crystal  system  functional  remark  shortest Zr–Cl bond length [Å]  length of the longest zirconium–chlorine bond [Å]  length of the shortest bond from zirconium to surface oxygen [Å]  longest Zr–O bond length to the surface [Å]  vertical distance above the highest heavy atom of the adsorbate-free surface [Å]
hydroxylated α-Al2O3(0001) slab carrying 15.3 bridging OH groups per square nanometer of surface  Zr atom (in Cl2Zr; bonded to 2 Cl, and to 3 O of the surface) of the adsorbed product of the step O-H* + O-ZrCl3* → (O)2ZrCl2* + HCl (earlier: ZrCl4 binds at O-H and loses Cl as HCl), coverage = 0.73/nm2  r²SCAN+rVV10  the product may have lower forms  2.48  2.50  1.91  2.23  1.1